Calculated properties

crystal & symmetry & method & result \\
\hline
Li$_{2}$Y$_{2}$PaS$_{6}$ & C2/m & r²SCAN & m*$_{DOS}$ (electrons) 1.1 m₀; 300 K effective density of conduction-band states N$_{C}$ 2.8e+19 cm^-3; E(next same-spin CB) − E(lowest CB) 0.19 eV; energy distance to the bottom of the conduction band of opposite spin 0.11 eV; m$_{h}$* 36 m₀; hole density-of-states effective mass 11 m₀ \\
ordered Rb$_{0.5}$K$_{0.5}$C & Pnma & r²SCAN & m*$_{DOS}$ (electrons) 3.4 m₀; 300 K effective density of conduction-band states N$_{C}$ 1.6e+20 cm^-3; energy separation to the next conduction band 0.00 eV; m$_{h}$* 3.9 m₀; hole density-of-states effective mass 7.6 m₀; effective density of states for holes at T = 300 K 5.3e+20 cm^-3 \\
C6H8O5 & P2/c & r²SCAN+rVV10 & m*$_{DOS}$ (electrons) 1.4 m₀; 300 K effective density of conduction-band states N$_{C}$ 4.3e+19 cm^-3; energy separation to the next conduction band 0.03 eV; m$_{h}$* 7.1 m₀; hole density-of-states effective mass 10 m₀; effective density of states for holes at T = 300 K 7.9e+20 cm^-3 \\
CsRbKSb & P-3m1 & r²SCAN+rVV10 & m*$_{DOS}$ (electrons) 0.19 m₀; 300 K effective density of conduction-band states N$_{C}$ 2.2e+18 cm^-3; energy separation to the next conduction band 1.71 eV; m$_{h}$* 2.6 m₀; hole density-of-states effective mass 5.8 m₀; effective density of states for holes at T = 300 K 3.5e+20 cm^-3 \\
BaAu$_{2}$GeS$_{4}$ & C222$_{1}$ & r²SCAN & m*$_{DOS}$ (electrons) 0.37 m₀; 300 K effective density of conduction-band states N$_{C}$ 5.6e+18 cm^-3; energy separation to the next conduction band 0.81 eV; m$_{h}$* 0.56 m₀; hole density-of-states effective mass 0.57 m₀; effective density of states for holes at T = 300 K 1.1e+19 cm^-3 \\
BaRuTaO$_{6}$ & P312 & r²SCAN & m*$_{DOS}$ (electrons) 6.0 m₀; 300 K effective density of conduction-band states N$_{C}$ 3.7e+20 cm^-3; E(next same-spin CB) − E(lowest CB) 0.05 eV; m$_{h}$* 8.6 m₀; hole density-of-states effective mass 12 m₀; effective density of states for holes at T = 300 K 1e+21 cm^-3 \\
RbSeO$_{2}$Cl & P2$_{1}$/m & r²SCAN & m*$_{DOS}$ (electrons) 3.4 m₀; 300 K effective density of conduction-band states N$_{C}$ 1.6e+20 cm^-3; energy separation to the next conduction band 0.01 eV; m$_{h}$* 1.1 m₀; hole density-of-states effective mass 4.1 m₀; effective density of states for holes at T = 300 K 2.1e+20 cm^-3 \\
Li4GaIrO6 & C2 & r²SCAN & m*$_{DOS}$ (electrons) 3.9 m₀; 300 K effective density of conduction-band states N$_{C}$ 1.9e+20 cm^-3; E(next same-spin CB) − E(lowest CB) 0.29 eV; m$_{h}$* 2.8 m₀; hole density-of-states effective mass 8.4 m₀; effective density of states for holes at T = 300 K 6.1e+20 cm^-3 \\
SrV$_{2}$TeO$_{8}$ & C2/m & r²SCAN & m*$_{DOS}$ (electrons) 1.5 m₀; 300 K effective density of conduction-band states N$_{C}$ 4.6e+19 cm^-3; energy separation to the next conduction band 0.40 eV; m$_{h}$* 3.4 m₀; hole density-of-states effective mass 4.0 m₀; effective density of states for holes at T = 300 K 2e+20 cm^-3 \\
SrMgBiI & R-3m & r²SCAN+rVV10 & m*$_{DOS}$ (electrons) 1.3 m₀; 300 K effective density of conduction-band states N$_{C}$ 3.7e+19 cm^-3; energy separation to the next conduction band 0.40 eV; m$_{h}$* 0.91 m₀; hole density-of-states effective mass 2.0 m₀; effective density of states for holes at T = 300 K 7.3e+19 cm^-3 \\
Cs$_{2}$LiAlH$_{6}$ & P-3m1 & r²SCAN & m*$_{DOS}$ (electrons) 0.44 m₀; 300 K effective density of conduction-band states N$_{C}$ 7.4e+18 cm^-3; energy separation to the next conduction band 1.03 eV; m$_{h}$* 1.5 m₀; hole density-of-states effective mass 5.9 m₀; effective density of states for holes at T = 300 K 3.6e+20 cm^-3 \\
B2 CsCl & - & r²SCAN+rVV10 & m*$_{DOS}$ (electrons) 1.0 m₀; 300 K effective density of conduction-band states N$_{C}$ 2.7e+19 cm^-3; energy separation to the next conduction band 0.00 eV; m$_{h}$* 3.3 m₀; hole density-of-states effective mass 6.2 m₀; effective density of states for holes at T = 300 K 3.9e+20 cm^-3 \\
Cs$_{2}$RbScF$_{6}$ & Fm-3m & r²SCAN & m*$_{DOS}$ (electrons) 0.48 m₀; 300 K effective density of conduction-band states N$_{C}$ 8.2e+18 cm^-3; energy separation to the next conduction band 0.25 eV; m$_{h}$* 21 m₀; hole density-of-states effective mass 39 m₀; effective density of states for holes at T = 300 K 6.1e+21 cm^-3 \\
C$_{9}$H$_{24}$Ga$_{2}$N$_{2}$ & P2/c & r²SCAN+rVV10 & m*$_{DOS}$ (electrons) 0.71 m₀; 300 K effective density of conduction-band states N$_{C}$ 1.5e+19 cm^-3; energy separation to the next conduction band 0.58 eV; m$_{h}$* 10 m₀; hole density-of-states effective mass 9.3 m₀; effective density of states for holes at T = 300 K 7.1e+20 cm^-3 \\
Sr4GeTeI2 & P2/m & r²SCAN+rVV10 & m*$_{DOS}$ (electrons) 0.47 m₀; 300 K effective density of conduction-band states N$_{C}$ 8.2e+18 cm^-3; energy separation to the next conduction band 0.58 eV; m$_{h}$* 0.81 m₀; hole density-of-states effective mass 1.9 m₀; effective density of states for holes at T = 300 K 6.8e+19 cm^-3 \\
PbV6O11 & Cc & r²SCAN+U & m*$_{DOS}$ (electrons) 6.8 m₀; 300 K effective density of conduction-band states N$_{C}$ 4.4e+20 cm^-3; E(next same-spin CB) − E(lowest CB) 0.00 eV; energy distance to the bottom of the conduction band of opposite spin 0.73 eV; m$_{h}$* 9.1 m₀; hole density-of-states effective mass 8.8 m₀ \\
KHfF$_{5}$ & Immm & r²SCAN & m*$_{DOS}$ (electrons) 10 m₀; 300 K effective density of conduction-band states N$_{C}$ 8.4e+20 cm^-3; energy separation to the next conduction band 0.16 eV; m$_{h}$* 28 m₀; hole density-of-states effective mass 18 m₀; effective density of states for holes at T = 300 K 1.9e+21 cm^-3 \\
C$_{10}$H$_{7}$Br$_{2}$NO$_{2}$ & P-1 & r²SCAN+rVV10 & m*$_{DOS}$ (electrons) 12 m₀; 300 K effective density of conduction-band states N$_{C}$ 1.1e+21 cm^-3; energy separation to the next conduction band 0.00 eV; m$_{h}$* 4.4 m₀; hole density-of-states effective mass 4.0 m₀; effective density of states for holes at T = 300 K 2e+20 cm^-3 \\
BaPb$_{3}$Te$_{4}$ & Cmmm & r²SCAN+rVV10 & m*$_{DOS}$ (electrons) 0.31 m₀; 300 K effective density of conduction-band states N$_{C}$ 4.3e+18 cm^-3; energy separation to the next conduction band 0.06 eV; m$_{h}$* 0.53 m₀; hole density-of-states effective mass 1.3 m₀; effective density of states for holes at T = 300 K 3.8e+19 cm^-3 \\
ilmenite-type MgSiO$_{3}$ & - & r²SCAN & m*$_{DOS}$ (electrons) 0.41 m₀; 300 K effective density of conduction-band states N$_{C}$ 6.5e+18 cm^-3; energy separation to the next conduction band 3.42 eV; m$_{h}$* 4.1 m₀; hole density-of-states effective mass 12 m₀; effective density of states for holes at T = 300 K 1.1e+21 cm^-3 \\
Cs$_{2}$CaCrBr$_{6}$ & C2/m & r²SCAN+U+rVV10 & m*$_{DOS}$ (electrons) 7.1 m₀; 300 K effective density of conduction-band states N$_{C}$ 4.7e+20 cm^-3; E(next same-spin CB) − E(lowest CB) 1.88 eV; m$_{h}$* 6.0 m₀; hole density-of-states effective mass 5.7 m₀; effective density of states for holes at T = 300 K 3.4e+20 cm^-3 \\
K$_{3}$Na$_{2}$OsO$_{6}$ & C2/m & r²SCAN & m*$_{DOS}$ (electrons) 4.3 m₀; 300 K effective density of conduction-band states N$_{C}$ 2.2e+20 cm^-3; E(next same-spin CB) − E(lowest CB) 0.08 eV; m$_{h}$* 3.8 m₀; hole density-of-states effective mass 7.5 m₀; effective density of states for holes at T = 300 K 5.2e+20 cm^-3 \\
Mg$_{2}$TeI$_{2}$ & R-3m & r²SCAN+rVV10 & m*$_{DOS}$ (electrons) 0.93 m₀; 300 K effective density of conduction-band states N$_{C}$ 2.2e+19 cm^-3; energy separation to the next conduction band 1.84 eV; m$_{h}$* 1.1 m₀; hole density-of-states effective mass 3.1 m₀; effective density of states for holes at T = 300 K 1.4e+20 cm^-3 \\
CrPHS & R3m & r²SCAN+rVV10 & m*$_{DOS}$ (electrons) 4.6 m₀; 300 K effective density of conduction-band states N$_{C}$ 2.5e+20 cm^-3; energy separation to the next conduction band 0.75 eV; m$_{h}$* 1.4 m₀; hole density-of-states effective mass 3.6 m₀; effective density of states for holes at T = 300 K 1.7e+20 cm^-3 \\
YSbO2S & P21/m & r²SCAN & m*$_{DOS}$ (electrons) 1.6 m₀; 300 K effective density of conduction-band states N$_{C}$ 5.1e+19 cm^-3; energy separation to the next conduction band 0.27 eV; m$_{h}$* 0.94 m₀; hole density-of-states effective mass 1.7 m₀; effective density of states for holes at T = 300 K 5.4e+19 cm^-3 \\
Cs$_{2}$BaThSe$_{4}$ & P2/m & r²SCAN+rVV10 & m*$_{DOS}$ (electrons) 0.76 m₀; 300 K effective density of conduction-band states N$_{C}$ 1.7e+19 cm^-3; energy separation to the next conduction band 0.88 eV; m$_{h}$* 1.0 m₀; hole density-of-states effective mass 1.5 m₀; effective density of states for holes at T = 300 K 4.8e+19 cm^-3 \\
Na$_{2}$WCl$_{6}$ & P2$_{1}$/c & r²SCAN+U+rVV10 & m*$_{DOS}$ (electrons) 9.0 m₀; 300 K effective density of conduction-band states N$_{C}$ 6.8e+20 cm^-3; E(next same-spin CB) − E(lowest CB) 0.00 eV; m$_{h}$* 8.9 m₀; hole density-of-states effective mass 6.5 m₀; effective density of states for holes at T = 300 K 4.1e+20 cm^-3 \\
C6H8Cl8N4Pt & Pnnm & r²SCAN+rVV10 & m*$_{DOS}$ (electrons) 8.2 m₀; 300 K effective density of conduction-band states N$_{C}$ 5.9e+20 cm^-3; energy separation to the next conduction band 0.00 eV; m$_{h}$* 6.4 m₀; hole density-of-states effective mass 10 m₀; effective density of states for holes at T = 300 K 8.3e+20 cm^-3 \\
Na$_{3}$NpS$_{4}$ & P2/c & r²SCAN & m*$_{DOS}$ (electrons) 6.2 m₀; 300 K effective density of conduction-band states N$_{C}$ 3.8e+20 cm^-3; E(next same-spin CB) − E(lowest CB) 0.04 eV; m$_{h}$* 4.9 m₀; hole density-of-states effective mass 6.2 m₀; effective density of states for holes at T = 300 K 3.9e+20 cm^-3 \\
Tl$_{2}$PbSiTe$_{4}$ & I-42m & r²SCAN+rVV10 & m*$_{DOS}$ (electrons) 1.4 m₀; 300 K effective density of conduction-band states N$_{C}$ 4.2e+19 cm^-3; energy separation to the next conduction band 0.21 eV; m$_{h}$* 0.72 m₀; hole density-of-states effective mass 1.3 m₀; effective density of states for holes at T = 300 K 3.8e+19 cm^-3 \\
Cs$_{2}$TbHoS$_{4}$ & P-3m1 & r²SCAN+rVV10 & m*$_{DOS}$ (electrons) 1.2 m₀; 300 K effective density of conduction-band states N$_{C}$ 3.1e+19 cm^-3; energy separation to the next conduction band 0.34 eV; m$_{h}$* 1.3 m₀; hole density-of-states effective mass 3.7 m₀; effective density of states for holes at T = 300 K 1.8e+20 cm^-3 \\
KLaUS$_{4}$ & Imma & r²SCAN+rVV10 & m*$_{DOS}$ (electrons) 5.1 m₀; 300 K effective density of conduction-band states N$_{C}$ 2.9e+20 cm^-3; E(next same-spin CB) − E(lowest CB) 0.00 eV; m$_{h}$* 3.7 m₀; hole density-of-states effective mass 5.1 m₀; effective density of states for holes at T = 300 K 2.9e+20 cm^-3 \\